1. Ta at the Σ3 (112)[1-10] symmetric tilt grain boundary (coherent twin) in bcc Mo, substituting for Mo, 1.37 solute atoms per nm²: r²SCAN + Landauer transport (remark: this method missed its lab check on pure metals' clean boundaries; the solute hardly binds there; the solute's site lies off the boundary plane; may not be converged) RA_doped − RA_clean 0.035 fΩ m², resistance-area product 0.695 fΩ m², mean electron reflection probability 45.5 %, Landauer conductance per unit area 0.6542 ×10¹⁵ S/m²
2. Si2N2O (Cmc21), F on O's site next to F on O's site, charge 0, C1 symmetry, atom: the defect's F with the shorter distance to its nearest Si, with 1 Si as neighbours: r²SCAN largest eigenvalue of the on-site force-constant matrix (all other atoms held fixed) 16.3 eV/Å², on-site IFC (intermediate axis, other atoms fixed) 5.41 eV/Å², on-site force constant along the softest direction (all other atoms fixed) 3.04 eV/Å²
3. diamond cubic Si (Fd-3m), As on Si's site next to As on Si's site, in its lowest form at each charge: HSE06 (remark: the pair may not be bound) formation energy relative to the unstrained crystal at -1.5% hydrostatic volume strain, charge +2, Fermi energy at the valence band edge 53 meV, formation energy relative to the unstrained crystal at +1.5% hydrostatic volume strain, charge +2, Fermi energy at the valence band edge -52 meV, strain-induced change in formation energy of the defect in charge state +2 with the Fermi level at the valence band maximum, most favourable orientation, (001) biaxial strain of -2% 274 meV, strain-induced change in formation energy of the defect in charge state +2 with the Fermi level at the valence band maximum, most favourable orientation, (001) biaxial strain of +2% 244 meV, change in defect formation energy at -1% strain under uniaxial stress along [110] for charge state +2, most favorable orientation, Fermi level at the VBM 167 meV, change in defect formation energy at +1% strain under uniaxial stress along [110] for charge state +2, most favorable orientation, Fermi level at the VBM 57 meV
4. InSb (F-43m), inclusion of four hexagonally stacked layers on (111), both faces together: LDA on r²SCAN geometries −eΔφ across the fault, going toward the cation face (φ = electrostatic potential) -0.015 eV